Computed values

HfVAl2 (space group P4/mmm) was studied in GAM, where its formation energy equals -0.24 eV/atom.

Within DFT (r2SCAN), Tl2Ga2AlAs5 (space group #160) (constrained to the Tl2Ga2AlSb5 lattice) is found to have a lowest optical phonon at the zone centre (negative if imaginary) of 26.74 cm⁻¹.